DFT results

Task: estimate the r2SCAN+D3(BJ) result for IrSF [P3m1].
Answer: formation energy -1.01 eV/atom

Q: What does r2SCAN+SOC give for a neutral La-on-Ba antisite (La_Ba) (8-fold site) in tetragonal Ba3LaAu4 [No. 123] (32-atom supercell, elemental reference states)?
A: The formation energy is -0.14 eV.

Q: What does DFT-HSE06 give for K2BeGeCl6 [R3] (remark: doubtful: it relaxed to a cell whose proportions differ from the given one's by over 8%)?
A: The formation energy is -1.55 eV/atom.

Q: What does DFT (LDA) give for the (001) surface of GaAlP2 [P21/m] (19.3 Å film) (remark: doubtful: it includes the strain energy of another functional's geometry)?
A: The surface energy is 0.61 J/m2.

Q: What does DFT-HSE06 give for Se substituting for Cl in Rb2LiLuCl6 [Fm-3m] (8.33% Se)?
A: The net spin moment of the cell is 1 μB and the largest spin moment on one atom is 0.520 μB.

Task: estimate the DFT-r2SCAN result for Cu substituting for Pt in YPtPdIn [F-43m] (1 in 8).
Answer: density of states within about 0.4 eV of the Fermi level 0.458 states/eV per atom

Q: What does DFT (LDA) give for a Rh substitutional on Fe (Rh_Fe) in cubic FeCo2Ga [No. 225] (1/8 substitution) (remark: doubtful: it includes the strain energy of another functional's geometry)?
A: The substitution energy is 0.60 eV.

Task: estimate the DFT-HSE06 result for a Cl substitutional on S (Cl_S) (site 1 of 3) in monoclinic K2Sn2S5 [No. 15] (1/20 substitution).
Answer: substitution energy 0.20 eV